When a surface O atom (bonded to 3 Hf, and to Al of the adsorbate; 3.1 Å below the adsorbate-free surface's top heavy atom) beside intact adsorbed AlMe3 on amorphous HfO2 with 6.7 F per nm² (coverage 0.84 per nm²) is calculated with r2SCAN+rVV10 (remark: one small patch, and a learned potential made the glass; the surface is metastable, as it has a lower form), the smallest bonded O–Hf distance is 2.17 Å, the maximum O–Hf bond length is 2.27 Å and the length of the O-Al bond to the adsorbed species is 1.89 Å.